Calculated properties

ωB97M-V/C-PCM//B3LYP-D4 gives the wet-etch step in which water, with the help of H₃PO₄(aq), cleaves the B-O bond of BF₂-OSi(OH)₃ (model cluster for borosilicate glass) (3 further explicit waters, etchant at 1 mol/L, associative path) (remark: this method missed its lab check; a deeper minimum may come first, from which it would be higher) a Gibbs energy barrier at 25 °C (largest rise from the reactants or any minimum reached first) of 41.8 kJ/mol and a log10 of the Eyring rate per bond in s⁻¹ (25 °C, 1 mol/L of etchant) of 5.5.

DFT (r2SCAN) predicts that antimony diffusion by exchange with a vacancy in NiSi₂ (space group Fm-3m, No. 225) (on Si's site, paired with a vacancy of Si, rich limits set by the pure elements or spontaneous vacancies, ignoring other compounds) (remark: this method missed its lab check; an upper bound; diffusion in real samples may be far faster) has an activation energy of diffusion with equilibrium vacancies (Ni-rich) of 0.82 eV and an activation energy of diffusion with equilibrium vacancies (Si-rich) of 0.98 eV.

r²SCAN+rVV10 predicts that a neutral Ge atom on Ga's site in GaAs(110) surface without adsorbates (1.35 nm² cell) (remark: this method missed its lab check) has a segregation energy from the sixth atomic layer to the top atomic layer (negative if favourable) of -0.89 eV, a segregation energy from the sixth atomic layer to the second atomic layer (negative if favourable) of -0.26 eV, a segregation energy from the sixth atomic layer to the third atomic layer (negative if favourable) of -0.20 eV and a segregation energy from the sixth atomic layer to the fourth atomic layer (negative if favourable) of -0.06 eV.

ωB97X-D3(BJ) predicts that gaseous NbCl4(NEtMe)⁻ (doublet, anion of: tetrachloro(ethylmethylamido)niobium) has a zero-point energy of 3.152 eV.

DFT (PBEsol) gives interstitial C in a stack of amorphous Al2O3 between TiN(001) electrodes with 5.2 more O per nm² (1.9 Å from the electrode's outer plane at interface 1, 8.6×10¹³ per cm²) (remark: one site in one model) a number of Bader electrons that the electrode gains from the defect of 0.63 and a Bader charge of the C atom of 0.96 e.

hybrid DFT (HSE06) predicts that Li on Ga's site next to interstitial H in β-Ga2O3 (space group C2/m) (charge +1, spin 1, on the Ga site with 4 O at a mean 1.84 Å, about Cs symmetry, nucleus: Ga with 4 O at 1.82 to 1.89 Å, 1.89 Å from the atom with the most spin, mean of 2 alike) has a net spin on the atom (in its Voronoi cell) of -0.006 electrons, a net s spin on the atom (in its PAW sphere) of -0.005 electrons, a net p spin on the atom (in its PAW sphere) of -0.010 electrons and a net d spin on the atom (in its PAW sphere) of 0.005 electrons.

TASK gives near-interface Al vacancy in Al₂O₃/Al₀.₂₅Ga₀.₇₅N(0001) (4.1 Å into the Al0.25Ga0.75N from interface 2, the N face, (000-1), of Al0.25Ga0.75N against Al2O3, at a site bonded to 4 N) (remark: one site in one model; the same calculation in HSE06 missed its lab check) a transition level above valence band of Al0.25Ga0.75N (0/-1) of 0.96 eV, a transition level above valence band of Al0.25Ga0.75N (-1/-2) of 1.47 eV and a transition level above valence band of Al0.25Ga0.75N (-2/-3) of 1.93 eV.

PBE0-D3(BJ) on r²SCAN+rVV10 geometries gives the reaction Si-O + H2S → Si-SH + H-O of one molecule with one Si-O bond in amorphous SiO₂ containing one OH for every six silicon atoms (simulated as Si₃₆O₇₅H₆) (at one 1.61 Å bond picked as typical, with the attacked Si bonded to 4 O, and the leaving O to 2 Si at an angle of 150° to the bond) (remark: the same calculation in r2SCAN+rVV10 missed its lab check on reaction energies; the glass is a bond-switching model) a reaction energy (from the free gas and the empty glass, negative if favourable) of 1.58 eV.

hybrid DFT (HSE06) gives As on Si's site next to Zr on Si's site in α-quartz SiO2 (space group P3221) (net spin 1 μB at charge 0 and 0 μB at charge -1) (remark: one charge is never the lowest (negative U)) a transition level above valence band (0/-1) of 3.70 eV and a transition level below conduction band (0/-1) of 4.12 eV.

hybrid DFT (HSE06) gives antimony-site sulfur (S_{Sb}) in Al₄Sb₃As (space group P-43m, No. 215) (an ordered alloy, with the pure elements as reservoirs) (remark: not checked against measurements) a formation energy with Fermi level in mid gap of -0.70 eV, a most stable charge with Fermi level in mid gap of 1 e and a formation energy with Fermi level at valence band top (charge +1) of -1.41 eV.

LAK ΔSCF on r²SCAN geometries predicts that an O atom (neighbours Zn at 1.96 Å (which has 4 O), In at 2.15 Å (5 O), In at 2.27 Å (6 O), In at 2.33 Å (6 O); 2.14 Å from the defect) at an O vacancy (charge +2; the missing O was bonded to 2 In and 2 Zn; nearest metals Zn at 2.2 Å, In at 2.3 Å, In at 2.5 Å, Zn at 2.5 Å and In at 3.4 Å) in amorphous phase of In-Ga-Zn-O with 10:1:1 cation stoichiometry (remark: not checked against measurements; a learned potential made the glass; without the cell's charged background, about 0.2 eV higher per unit of positive charge) has a core-level O 1s binding-energy shift (relative to its element's mean in the defect-free film) of -0.04 eV.

DFT (r2SCAN) gives an O atom (bonded to 3 Ga; 2.62 Å from the defect) at an O vacancy holding one H (charge -1; as H on metal; the missing O was bonded to 1 In and 2 Ga; nearest metals Ga at 1.6 Å, In at 1.7 Å, Ga at 2.1 Å, Ga at 3.2 Å and Ga at 3.8 Å) in a-InGaO (In:Ga = 1:2) (remark: such values missed their lab check; a learned potential made the glass; metals trap two of the electrons, and in HSE06 such forms are almost never as stable as charge +1) a quadrupole coupling C_Q of ¹⁷O of 4.59 MHz and a field-gradient asymmetry η of 0.46.

DFT (PBEsol) gives randomly placed Nb atoms on Ta sites in Ta (space group Im-3m) (12.0 per 100 lattice sites) a root-mean-square displacement of the atoms from their lattice sites of 0.02 Å and a largest principal strain against the perfect crystal at equal volume (in any cell, uncertain by up to 2 points) of 0.4 %.

CCSD(T) with measured sublimation enthalpies gives the reaction Ti(CH3)2Cp2(g) + 2 (CH3)3CNH2(g) → Ti(s) + 2 CpH(g) + 2 CH3C(CH3)NH(g) + 4 CH3(g) a reaction enthalpy at 298 K of 10.87 eV.

HSE06 + one-dimensional multiphonon theory predicts that nitrogen on a lattice site complexed with gold on a lattice site (N_{Si}–Au_{Si}) in Si-I (net spin 2 μB at charge 0 and 1 μB at charge -1) (remark: the spin is unsure; from an extrapolated curve; such values missed their lab check badly, and real capture can be far faster) has a direct multiphonon capture cross-section at 300 K (electron capture at charge 0) of 1.7e-18 cm², a direct multiphonon capture cross-section at 150 K (electron capture at charge 0) of 1.7e-19 cm², a direct multiphonon capture cross-section at 450 K (electron capture at charge 0) of 4.6e-18 cm², a direct multiphonon capture coefficient at 300 K (electron capture at charge 0) of 3.6e-11 cm³/s and an activation energy of the capture cross-section near 300 K (electron capture at charge 0) of 0.07 eV.

PBE0-D3(BJ) on r²SCAN+rVV10 geometries predicts that the reaction P-O + H2S → P-SH + H-O of one molecule with one P-O bond in borophosphosilicate glass with three B and two P to 14 Si (modelled as Si28B6P4O75) (at one 1.59 Å bond picked as typical, with the attacked P bonded to 4 O, and the leaving O to 1 P and 1 Si at an angle of 129° to the bond) (remark: the glass is a bond-switching model) has a calculated gap of the cell at Γ (before the molecule comes) of 7.73 eV, a calculated gap of the cell at Γ (with the molecule beside it, before it reacts) of 6.17 eV and a calculated gap of the cell at Γ (in the product) of 6.99 eV.